LDA gives Ga2Mn2S5 (#164) (no spin) a DOS within ~0.4 eV of E_F of 0.610 states/eV per atom.

rev-vdW-DF2 gives Hf3TiS4Se4 (P-3m1) (+1.5% biaxial strain in the (0001) plane) a DOS within ~0.4 eV of E_F of 0.186 states/eV per atom, an E(ε) − E(0) of 4.213 meV atom⁻¹ and a ⟨σ_∥⟩ (tension positive) of 2.071 GPa.